HfAl3 [I4/mmm], off-stoichiometric, +0.2 at.% Hf, Strukturbericht D0_22 by RPBE + transition-state theory with r2SCAN vibrations (remark: the same calculation in r2SCAN missed its lab check on diffusion in compounds; a lower path may exist) => Ea(Hf, ⊥ c, 300 °C) for net transport, non-tracer 2.59 eV, lg(D⊥c/(cm²/s)) of Hf, net-transport non-tracer diffusivity, T = 100 °C -38.8, lg(D⊥c/(cm²/s)) of Hf, net-transport non-tracer diffusivity, T = 300 °C -26.7, lg(D⊥c/(cm²/s)) of Hf, net-transport non-tracer diffusivity, T = 400 °C -23.3